DFT results

[r2SCAN+SOC] Y3PdAg2 (space group P4/mmm), (110) face, 7.5 Å film: DOS near E_F (about ±0.2 eV) = 0.812 states/eV per atom
[HSE06] Hf3PdNi2Al3 (space group P-62m): DOS near E_F (about ±0.2 eV) = 0.255 states/eV per atom
[HSE06] TiV2NiSi2 (space group R-3m): DOS near E_F (about ±0.2 eV) = 0.438 states/eV per atom
[HSE06] NiCu (space group I41/amd), (001) face, 15.7 Å film: DOS near E_F (about ±0.2 eV) = 0.185 states/eV per atom, spin polarization near E_F = -2.19 %, largest atomic spin magnetic moment = 0.954 μB
[v2-sregTM] Zr3Au2In (space group P4/mmm), (101) surface, 12.0 Å film: DOS near E_F (about ±0.2 eV) = 1.052 states/eV per atom
[PBEsol] Ta3TiC4 (space group R-3m), (11-20) surface, 6.2 Å film: DOS near E_F (about ±0.2 eV) = 0.439 states/eV per atom
[optPBE-vdW] BaCu2Al (space group P63/mmc), (10-10) face, 7.4 Å film: DOS near E_F (about ±0.2 eV) = 0.565 states/eV per atom
[rev-vdW-DF2] Pd3Au3Cu2 (space group Immm): DOS near E_F (about ±0.2 eV) = 0.358 states/eV per atom
[HSE06] MgLaNi2As2 (space group P-3m1), (11-20) surface, 8.2 Å film: DOS near E_F (about ±0.2 eV) = 0.367 states/eV per atom
[r2SCAN] Mg6AgAl (space group I4/mmm), (100) face, 6.7 Å film: DOS near E_F (about ±0.2 eV) = 0.430 states/eV per atom
[HSE06] LaPdGa2Si (space group Imm2), (100) surface, 6.3 Å film: DOS near E_F (about ±0.2 eV) = 0.529 states/eV per atom
[HISS] RuCo2Ni2Al5 (space group Cm), (11-20) face, 8.1 Å film: DOS near E_F (about ±0.2 eV) = 0.206 states/eV per atom, spin polarization near E_F = -4.50 %, largest atomic spin magnetic moment = 1.764 μB